Relaxed structures from a DFT study of CO2 adsorbed on a free monolayer of WS2

They can include metastable forms and reference structures, such as a clean host or a free molecule. Learned potentials proposed many of the starting structures, and made any amorphous part.

A slab (CO2S32W16), relaxed in r2SCAN+rVV10 with the first atom held:
51
Lattice="12.6823 0 0 -6.3411 10.9832 0 0 0 20" pbc="T T F"
S 1.585 0.915 5
S 4.756 0.915 5.001
S 7.926 0.915 5.002
S 11.097 0.915 5.003
S 0 3.66 5.004
S 3.17 3.661 5.001
S 6.34 3.66 5
S 9.511 3.661 5
S -1.586 6.406 5.002
S 1.585 6.406 5.003
S 4.755 6.407 5.002
S 7.926 6.408 5
S -3.171 9.152 5.001
S 0 9.152 5.002
S 3.17 9.152 5.003
S 6.34 9.152 5.001
W 0.001 1.829 6.565
W 3.17 1.83 6.563
W 6.341 1.83 6.563
W 9.51 1.832 6.564
W -1.587 4.576 6.564
W 1.586 4.576 6.565
W 4.755 4.576 6.564
W 7.925 4.576 6.562
W -3.171 7.322 6.564
W -0.001 7.321 6.565
W 3.17 7.322 6.565
W 6.341 7.322 6.564
W -4.756 10.068 6.563
W -1.586 10.068 6.564
W 1.585 10.068 6.565
W 4.756 10.066 6.564
S 1.588 0.913 8.125
S 4.755 0.915 8.126
S 7.926 0.916 8.127
S 11.095 0.915 8.125
S -0.001 3.661 8.126
S 3.171 3.66 8.127
S 6.341 3.661 8.125
S 9.508 3.663 8.125
S -1.587 6.406 8.127
S 1.585 6.407 8.127
S 4.756 6.406 8.126
S 7.926 6.406 8.125
S -3.171 9.152 8.126
S -0.001 9.153 8.127
S 3.17 9.152 8.127
S 6.342 9.152 8.126
O 0.159 1.667 11.168
C -0.835 2.268 11.168
O 10.855 2.869 11.173

A slab (CO2S32W16), relaxed in r2SCAN+rVV10 with the first atom held:
51
Lattice="12.6823 0 0 -6.3411 10.9832 0 0 0 20" pbc="T T F"
S 1.585 0.915 5
S 4.755 0.915 5.001
S 7.926 0.915 5.001
S 11.096 0.915 5
S 0 3.662 5
S 3.17 3.662 4.999
S 6.341 3.662 5
S 9.512 3.662 5.001
S -1.585 6.407 5.001
S 1.585 6.408 5.001
S 4.755 6.408 5
S 7.926 6.407 5
S -3.17 9.153 5
S -0.001 9.153 5.002
S 3.17 9.153 5.001
S 6.34 9.152 5
W -0.002 1.832 6.561
W 3.171 1.832 6.562
W 6.341 1.831 6.562
W 9.511 1.831 6.563
W -1.585 4.577 6.563
W 1.585 4.577 6.563
W 4.756 4.577 6.561
W 7.926 4.577 6.563
W -3.171 7.323 6.563
W 0 7.323 6.564
W 3.17 7.322 6.563
W 6.341 7.322 6.562
W -4.756 10.066 6.561
W -1.586 10.068 6.564
W 1.585 10.069 6.564
W 4.756 10.068 6.563
S 1.582 0.914 8.119
S 4.756 0.917 8.125
S 7.926 0.916 8.125
S 11.097 0.916 8.125
S 0 3.661 8.126
S 3.172 3.663 8.124
S 6.34 3.662 8.125
S 9.512 3.662 8.125
S -1.586 6.407 8.126
S 1.585 6.407 8.126
S 4.756 6.407 8.125
S 7.926 6.407 8.125
S -3.171 9.152 8.126
S -0.001 9.153 8.127
S 3.17 9.153 8.125
S 6.341 9.153 8.125
O 3.069 0.136 11.206
C 2.649 1.218 11.222
O 2.23 2.301 11.244
